Q: What does r2SCAN give for CoNi2 [P63/mmc]?
A: The net magnetic moment μ is 1.1 Bohr magnetons per atom.

Q: What does r2SCAN give for a monoclinic Sc₁₀K₃S₁₅(001) slab [No. 12]?
A: The work function is 0.7 eV.

Q: What does r2SCAN+rVV10 give for triclinic GeSiS₃ [No. 1]?
A: The heat of formation is -0.5 eV per atom.

Q: What does r2SCAN give for the He interstitial (Heᵢ) in tetragonal Al₈Ni₇Sr [No. 123] (remark: in a cell of 32 atoms)?
A: The He binding energy (one added atom) is -1.78 eV and the volume change on inserting one He atom is 4.9 Å^3.

Task: estimate the r2SCAN result for monoclinic Ta₄Cu₂O₁₁ [No. 15].
Answer: shear modulus of elasticity 44 GPa and Young's modulus E 124 GPa

Q: What does r2SCAN give for a dolomite-type MgSnB₂O₆(01-12) slab?
A: The γ_surf is 1.1 J m⁻².

Q: What does r2SCAN give for LaPd2Pb [Pmma]?
A: The shear modulus of elasticity is 19 GPa and the Young's modulus E is 54 GPa.

Q: What does r2SCAN+rVV10 give for tetragonal Be₄As₂O [No. 122]?
A: The mean atomic volume is 14 Å^3/atom.

Q: What does r2SCAN+rVV10 give for orthorhombic VAgRb₂Te₄ [No. 70]?
A: The K0 is 18 GPa.

Task: estimate the r2SCAN result for monoclinic ScTlSiSeS₃ [No. 4].
Answer: net magnetic moment μ 0.0 Bohr magnetons per atom

Task: estimate the r2SCAN+rVV10 result for monoclinic Pr₂C₂₄Br₅ [No. 12] (remark: 4f moments left out).
Answer: net magnetic moment μ 0.0 Bohr magnetons per atom

Task: estimate the r2SCAN result for orthorhombic In₃BO₆ [No. 62].
Answer: net magnetic moment μ 0.0 Bohr magnetons per atom

Task: estimate the r2SCAN+rVV10 result for a cubic SnZr₂N₄(110) slab [No. 227].
Answer: γ_surf 2.0 J m⁻²

Q: What does r2SCAN give for trigonal Ti₉Hf₆RbC₁₂O₆ [No. 162]?
A: The theoretical density is 6.92 g/cc, the signed distance to the hull of all other phases (positive above) is 64 meV atom⁻¹, the cohesive energy is 7.23 eV per atom and the DOS(EF) is 0.10 per eV per atom.

Q: What does PBEsol give for a cubic TiFe₂Si(331) slab [No. 225] (no spin)?
A: The γ_surf is 3.3 J m⁻².

Q: What does r2SCAN give for the (010) surface of CrTe7O16 [P1]?
A: The γ_surf is 0.6 J m⁻².

Q: What does r2SCAN+rVV10 give for rhombohedral Sn₂AsTe [No. 166]?
A: The heat of formation is -0.1 eV per atom.

Q: What does HSE06 give for GaCsS₂-mC16?
A: The calculated min. direct gap is 4.44 eV and the calculated band-gap energy (incl. SOC) is 4.42 eV.

Task: estimate the r2SCAN result for tetragonal MgLi₂SiTe₄ [No. 82].
Answer: theoretical density 3.88 g/cc, signed distance to the hull of all other phases (positive above) 4 meV atom⁻¹ and cohesive energy 3.08 eV per atom

Q: What does r2SCAN give for Ba2IrO4 [I4/mmm]?
A: The theoretical density is 8.20 g/cc, the signed distance to the hull of all other phases (positive above) is 14 meV atom⁻¹, the cohesive energy is 5.35 eV per atom and the DOS(EF) is 0.38 per eV per atom.

Q: What does HSE06 give for cubic Cu₃Ba₂Tl₂F₁₂ [No. 201]?
A: The calculated min. direct gap is 4.22 eV.

Task: estimate the r2SCAN+rVV10 result for orthorhombic GeAs₂Te₅ [No. 62].
Answer: heat of formation 0.1 eV per atom

Q: What does r2SCAN+D4 give for trigonal ZrAl₂Te₄ [No. 164]?
A: The barrier height for layer gliding is 1.48 meV/Å^2 and the interlayer sliding barrier (at the harder gap if there are two) is 1.48 meV/Å^2.

Task: estimate the HSE06 result for GaAlN2 [Pmc21].
Answer: smallest HSE06 direct gap between the first and second conduction bands near the band edge (up to 5 eV) 2.14 eV

Q: What does r2SCAN give for monoclinic Rh₃CsO₆ [No. 12] (remark: the magnetic order is undecided)?
A: The largest local moment is 0.37 μB, the saturation magnetic polarisation Js is 0.00 T, the absolute value of the spin polarization at EF is 0.00 % and the FM stabilisation energy against the most favourable competing order is -2 meV per magnetic atom.

Task: estimate the r2SCAN+D4 result for trigonal SiAs₄Te₇ [No. 164].
Answer: shear modulus of elasticity 25 GPa and Young's modulus E 61 GPa

Task: estimate the r2SCAN result for a rhombohedral Sn₂Te₃(0001) slab [No. 166].
Answer: γ_surf 0.1 J m⁻²

Q: What does r2SCAN give for hexagonal Mo₃ScN₆ [No. 193]?
A: The theoretical density is 6.81 g/cc, the signed distance to the hull of all other phases (positive above) is -58 meV atom⁻¹ and the cohesive energy is 5.87 eV per atom.

Q: What does r2SCAN give for monoclinic Ag₂₄Pd₁₁K [No. 8]?
A: The mean atomic volume is 17 Å^3/atom.

Task: estimate the r2SCAN result for Y2O(SeO3)2 [I4/m].
Answer: mean atomic volume 17 Å^3/atom

Q: What does RPBE give for Y12PdBi6Se5 [C2/m]?
A: The N adsorption energy (RPBE) is -0.78 eV.

Task: estimate the the study of doping limits (r2SCAN, against HSE06's band edges) result for cubic BiLu₃O₆ [No. 206].
Answer: EF − EV at the p-type doping limit 0.26 eV and n-type doping limit below the CBM 1.68 eV